DFT results

compound; space group; case; functional; density of electronic states g(E) within roughly 0.4 eV on either side of the Fermi level [states/eV per atom]
LaRu2GeN; Cmcm; neutral Ru vacancy, 30-atom cell; optB88-vdW; 0.560